Simulation summary

formula  symmetry  method  result
Y₂O₂Se  I4/mmm, no. 139  r²SCAN  formation energy -3.4 eV per atom
Mn₂Co₄InSn  R-3m, no. 166  r²SCAN  volume 13 Å³ per atom